Simulation summary

a free-standing (111) film of 5 cation layers cut from polar orthorhombic (Pca21) HfO2, polar axis c, with 6 H2O taken up on each face per 45 Å² cell / LDA on r2SCAN+rVV10 geometries (remark: not checked against measurements; includes the effect of the field from its faces' net charge) / slab energy in excess of the bulk crystal and free H2O at 0 K, divided by the total area of both surfaces: -1.286 J/m² / energy with respect to the bulk monoclinic (P21/c) phase and isolated H2O at 0 K: -311.8 meV per cation
substrate-free Hf0.5Zr0.5O2 film 4 cation layers thick, cut parallel to the (100) plane of the tetragonal P42/nmc crystal, indexed on a 3.6 × 3.6 × 5.2 Å cell, Hf and Zr in alternate planes, bare / HSE06 on r2SCAN+rVV10 geometries (remark: not checked against measurements; the film left that phase as it relaxed, and what it became depends on the search) / surface excess energy per unit area relative to the parent crystal, averaged over both sides: 1.092 J/m² / relative energy ΔE referenced to monoclinic P21/c bulk: 756.6 meV per cation / abs(E_vac(top face) − E_vac(bottom face)): 0.00 eV
unsupported (010) nanosheet comprising 8 cationic layers of orthorhombic Pbcn-ZrO2, indexed on a 5.0 × 5.6 × 5.2 Å cell, bare / r2SCAN on r2SCAN+rVV10 geometries (remark: not checked against measurements; the Pbcn crystal isn't quite a minimum; the film left that phase as it relaxed, and what it became depends on the search) / surface excess energy per unit area relative to the parent crystal, averaged over both sides: 1.172 J/m² / relative energy ΔE referenced to monoclinic P21/c bulk: 364.2 meV per cation / abs(E_vac(top face) − E_vac(bottom face)): 0.00 eV